DFT results

Calculations on Ba substituting for La in MgLa2Si2 [P4/mbm] (site fraction 1/12) with DFT (r2SCAN) yield a density of states within about 0.4 eV of the Fermi level of 0.393 states/eV per atom.
With r2SCAN+D3(BJ), we obtain for Sc substituting for Ta in tantalum(IV) sulfide (TaS2) [R-3m] (with 8.33% scandium) (remark: doubtful: the cells may differ in a second way, such as a distortion that only some of them made, so their differences needn't come from the stated change) a density of states within about 0.4 eV of the Fermi level of 0.307 states/eV per atom.
Calculations on Se substituting for Te in Sc4CuTe [P2_1/m] (site fraction 1/4) with hybrid DFT (HSE06) yield a density of states within about 0.4 eV of the Fermi level of 0.661 states/eV per atom.
Calculations on AlIrCo4 [F-43m] with revTPSS yield a density of states within about 0.4 eV of the Fermi level of 1.107 states/eV per atom, a spin polarisation near the Fermi level of -64.69 % and a largest spin moment on one atom of 1.621 μB.
With DFT (PBEsol), we obtain for Pd13Pt2Au18 [P1] (dopant pair: middle) a density of states within about 0.4 eV of the Fermi level of 0.798 states/eV per atom and an interaction energy of the pair (negative for attraction) of 0.180 eV.
With DFT (PBEsol), we obtain for La substituting for Sr (14-fold site) in Sr5Bi3 [P63/mcm] (1 in 20) a density of states within about 0.4 eV of the Fermi level of 0.403 states/eV per atom.
With DFT (PBEsol), we obtain for U3O8 [Cmmm] (remark: doubtful) a density of states within about 0.4 eV of the Fermi level of 0.905 states/eV per atom and a spin polarisation near the Fermi level of 70.02 %.
Calculations on neutral Ag on the Ga site in ScAgGa [P-6m2] (periodic cell with 36 atoms) with r2SCAN+SOC yield a density of states within about 0.4 eV of the Fermi level of 0.576 states/eV per atom.
With OFR2, we obtain for Ag5In [R3m] (remark: doubtful) a density of states within about 0.4 eV of the Fermi level of 0.251 states/eV per atom.
Calculations on MnFePd3Ni3 [P4mm] with DFT-LDA yield a density of states within about 0.4 eV of the Fermi level of 0.949 states/eV per atom, a spin polarisation near the Fermi level of -26.94 % and a largest spin moment on one atom of 3.518 μB.
With DFT (PBEsol), we obtain for the neutral O self-interstitial in H6Cu3NiO6Cl2 [R-3m] (periodic cell with 36 atoms) a density of states within about 0.4 eV of the Fermi level of 0.294 states/eV per atom, a spin polarisation near the Fermi level of 17.89 %, a net spin moment of the cell of 2.083 μB and a largest spin moment on one atom of 1.433 μB.
Calculations on K2NbSnO6 [Fm-3m] with optB86b-vdW yield a density of states within about 0.4 eV of the Fermi level of 0.512 states/eV per atom.
With DFT-LDA, we obtain for Ti3AlC [Pm-3m] a density of states within about 0.4 eV of the Fermi level of 0.687 states/eV per atom.
With DFT (r2SCAN), we obtain for Zn substituting for Ag (6-fold site) in BaAg2Bi2 [P-1] (site fraction 1/12) a density of states within about 0.4 eV of the Fermi level of 0.269 states/eV per atom.
With DFT (r2SCAN), we obtain for HfCo2NiSi5 [P3m1] a density of states within about 0.4 eV of the Fermi level of 0.352 states/eV per atom.
With rev-vdW-DF2, we obtain for a neutral vacant C site (site 3 of 4) in Ta6MoC7 [C2/m] (periodic cell with 42 atoms) a density of states within about 0.4 eV of the Fermi level of 0.339 states/eV per atom.